Simulation summary

When a neutral As vacancy in zinc-blende InAs (F-43m) (32-atom cell, As-rich) is calculated with PET-OMat-S (machine-learned potential), the ΔE_f is 2.18 eV.

When CoPdNi (P3m1, no. 156) is calculated with PET-OMat-S (machine-learned potential), the K_0 is 182 GPa.

We ran DFT-PBEsol on a neutral Li_i center in Li16Nb2N8O (R-3, no. 148) (vs. pure elements, 27 atoms/cell) (remark: doubtful: it includes the strain energy of another functional's geometry) and found that its ΔE_f is 2.19 eV.

We ran PET-OMat-S (machine-learned potential) on a neutral H interstitial in LaAu2 (Imma) (24-atom cell, La-rich) and found that its ΔE_f is 0.21 eV.

When ordered PdGe0.5Si0.5 (Pmn21, no. 31) is calculated with SevenNet-l3i5 (machine-learned potential), the volume per atom is 15.9 Å³ per atom.

When a (11-20)-oriented surface of LaAgO2 (R-3m, no. 166) (d_slab = 3.8 Å) is calculated with HSE06@PBE, the calculated band gap is 4.05 eV.

We ran PBE+D3(BJ) on a two-dimensional crystal of ordered Sb2S1.5Se1.5 (Pmn21, no. 31) (1L) (remark: doubtful) and found that its ionization potential (IP) is 5.40 eV.

When a (11-20)-oriented surface of trigonal barium disilicide (P-3m1, no. 164) (d_slab = 8.2 Å) is calculated with DFT-PBEsol, the density of electronic states g(E) within roughly 0.2 eV on either side of the Fermi level is 0.383 states/eV per atom.